Calculated properties

[HSEsol] Ba2RhPdGa in P4/nmm, neutral Pd-on-Ga antisite, 30-atom cell: mean density of states in a window of roughly ±0.4 eV centred on E_F = 0.400 states/eV per atom
[HSE06] orthorhombic Sr3InO in Pmma, neutral Sr vacancy (9-fold site), 30-atom cell: mean density of states in a window of roughly ±0.4 eV centred on E_F = 0.415 states/eV per atom
[HSE06] LaNiCu2 in P63/mmc, Y substituting for La, 25% Y: mean density of states in a window of roughly ±0.4 eV centred on E_F = 0.468 states/eV per atom
[PBEsol] beta-molybdenum diboride in R-3m, Cl on the B site (site 2 of 2), 1 in 16: mean density of states in a window of roughly ±0.4 eV centred on E_F = 0.302 states/eV per atom
[PBEsol] tetragonal Sc2MnRh5B2 in P4/mbm (remark: not the ground state): mean density of states in a window of roughly ±0.4 eV centred on E_F = 0.447 states/eV per atom, spin polarisation in the vicinity of the Fermi level = 35.79 %, maximum spin magnetic moment on a single atom = 3.555 μ_B
[HSE12] orthorhombic Y4ZnGa3 in Pmm2, Si on the Ga site (site 3 of 3), 1 in 12: mean density of states in a window of roughly ±0.4 eV centred on E_F = 0.533 states/eV per atom
[PBEsol] orthorhombic TaNb12Sb3 in Pmmm, Ti on the Nb site (site 3 of 5), 4.17% Ti: mean density of states in a window of roughly ±0.4 eV centred on E_F = 0.797 states/eV per atom
[GAM] trigonal niobium(II) sulfide (NbS) in P3m1, B on the S site, 1 in 18: mean density of states in a window of roughly ±0.4 eV centred on E_F = 0.604 states/eV per atom
[HSE06] hexagonal CaLaPt4In2 in P-6m2, Pd on the Pt site (next to 3 Ca, 3 In, 1 La and 4 Pt), 1 in 16: mean density of states in a window of roughly ±0.4 eV centred on E_F = 0.358 states/eV per atom
[HSE06] Ni3C in R-3c, Re substituting for Ni, 1 in 24: mean density of states in a window of roughly ±0.4 eV centred on E_F = 0.324 states/eV per atom
[r2SCAN] SrLaRu2Ge2 in P4mm, Zn substituting for Ge (site 1 of 2), 1 in 8: mean density of states in a window of roughly ±0.4 eV centred on E_F = 0.574 states/eV per atom
[r2SCAN] tetragonal Sr2Pt4PdGa3 in P-4m2: mean density of states in a window of roughly ±0.4 eV centred on E_F = 0.426 states/eV per atom
[rev-vdW-DF2] Ba8RhAu4 in R-3m: mean density of states in a window of roughly ±0.4 eV centred on E_F = 0.661 states/eV per atom
[HSE03] hexagonal Ti4RuAlN2 in P-6m2: mean density of states in a window of roughly ±0.4 eV centred on E_F = 0.450 states/eV per atom
[LDA] tetragonal VCo3Si5 in I-4m2, Pd on the Co site (next to 8 Si), 1 in 12: mean density of states in a window of roughly ±0.4 eV centred on E_F = 0.316 states/eV per atom
[r2SCAN] orthorhombic ordered ScFe2Si0.5Ge0.5C in Amm2: mean density of states in a window of roughly ±0.4 eV centred on E_F = 0.803 states/eV per atom, Hill shear modulus = 84.03 GPa, Young's modulus E in the Hill approximation = 220.3 GPa, mixing energy relative to ScFe2SiC and ScFe2GeC in the Cmcm structure = 26.92 meV/atom, polycrystalline Poisson's ratio ν (Hill average) = 0.311, speed of sound (longitudinal, polycrystalline) = 7.182 km/s
[r2SCAN] rhombohedral LaYP2 in R-3m, neutral La vacancy, 28-atom cell: mean density of states in a window of roughly ±0.4 eV centred on E_F = 0.423 states/eV per atom
[SOGGA11] triclinic SrAu10Zn2 in P-1: mean density of states in a window of roughly ±0.4 eV centred on E_F = 0.291 states/eV per atom
[LDA] YAuBi2 in C2/m: mean density of states in a window of roughly ±0.4 eV centred on E_F = 0.415 states/eV per atom
[r²SCAN+rVV10] tetragonal YPt2Pd in P4/mmm, Ni on the Pt site, 1 in 16: mean density of states in a window of roughly ±0.4 eV centred on E_F = 0.672 states/eV per atom
[LDA] tetragonal ordered Sr0.5Ca0.5IrSi in P4mm, neutral Ir-on-Si antisite (site 2 of 2), 24-atom cell: mean density of states in a window of roughly ±0.4 eV centred on E_F = 0.511 states/eV per atom
[r2SCAN] orthorhombic MoPd7 in Fmmm, Cu on the Pd site (next to 2 Mo and 10 Pd), 1 in 28: mean density of states in a window of roughly ±0.4 eV centred on E_F = 0.895 states/eV per atom
[r²SCAN+rVV10] orthorhombic NbMoSn2S8 in Pmm2, Ti on the Sn site (site 2 of 2), 1 in 4: mean density of states in a window of roughly ±0.4 eV centred on E_F = 0.418 states/eV per atom
[HSE06] Ti6N5 in C2/m: mean density of states in a window of roughly ±0.4 eV centred on E_F = 0.329 states/eV per atom
[PBEsol] rhombohedral TaBi6O12 in R-3 (remark: doubtful: a reported test of magnetic order or of stability may not show what is said of it): mean density of states in a window of roughly ±0.4 eV centred on E_F = 0.422 states/eV per atom
[optB88-vdW] monoclinic ScNiGa4 in P21/m, Pb on the Ga site (2-fold site), 1 in 16: mean density of states in a window of roughly ±0.4 eV centred on E_F = 0.339 states/eV per atom
[r²SCAN+SOC] monoclinic Ga4Al4N7As in Cm, Zn on the Al site (site 1 of 4), 1 in 8: mean density of states in a window of roughly ±0.4 eV centred on E_F = 0.017 states/eV per atom
[HSE06] Ca3ScTi2O9 in P-3m1: mean density of states in a window of roughly ±0.4 eV centred on E_F = 0.306 states/eV per atom, max. Γ phonon freq. (computed cell) = 851.0 cm⁻¹
[MS-PBEl] rhombohedral MoAl5 in R-3c, Zn on the Mo site, 1 in 8: mean density of states in a window of roughly ±0.4 eV centred on E_F = 0.315 states/eV per atom
[HSE03] monoclinic Sc2Ag3Ga2 in C2/m, Zn on the Ga site, 1 in 8: mean density of states in a window of roughly ±0.4 eV centred on E_F = 0.476 states/eV per atom
[LDA] NbWS3Te in Pmm2: mean density of states in a window of roughly ±0.4 eV centred on E_F = 0.465 states/eV per atom
[optB88-vdW] rhombohedral Zr2Nb2C3 in R-3m, neutral Nb-on-Zr antisite, 28-atom cell: mean density of states in a window of roughly ±0.4 eV centred on E_F = 0.529 states/eV per atom